First-principles data

AlH(CH<sub>3</sub>)<sub>2</sub> on the Al/Ru-terminated (110) surface of RuAl; rev-vdW-DF2 (remark: this method missed its lab check; some starts fell apart, so it may be short-lived); adsorption energy E<sub>ads</sub> (negative = bound): -2.81 eV; formation energy with Al(s), CH<sub>4</sub>(g) and H<sub>2</sub>(g) as reference states: -1.02 eV
surface reaction HCOOH(ads) → HCO(ads) + OH(ads) on N(CH<sub>3</sub>)<sub>2</sub>-covered Mo(110) (4.5 N(CH<sub>3</sub>)<sub>2</sub> per nm²), simulation cell of 1.12 nm² in the surface plane; RPBE//rev-vdW-DF2 (remark: the layer rearranges into a higher form than its reference, and a lower one may exist; the reactant is unbound in this method, so this means little); activation energy from the adsorbed reactant: 0.70 eV